{"compound": "GaLiCs2F6", "space_group": "P-3m1, #164", "method": "r2SCAN", "remark": "without LO-TO splitting", "ω_max(Γ) [1/cm]": 570}
{"compound": "BaSr2As4", "space_group": "Fdd2", "system": "electrons", "method": "r²SCAN + spin-orbit coupling", "remark": "The undoped crystal's own electrons and holes change the coefficient by 10 μV/K or more up to 10¹⁹ per cm³ at 900 K, and the second set's often at heavier doping and lower temperature too. Those values hang on the gap, and on giving electrons and holes the same relaxation time. r2SCAN usually makes a gap too narrow. HSE06 gives these bands a gap of 1.11 eV", "S at carrier concentration 1e+18 cm⁻³ and T = 600 K [μV/K]": -546, "S at carrier concentration 1e+19 cm⁻³ and T = 600 K [μV/K]": -353, "S at carrier concentration 1e+20 cm⁻³ and T = 600 K [μV/K]": -174, "S at carrier concentration 1e+21 cm⁻³ and T = 600 K [μV/K]": -74}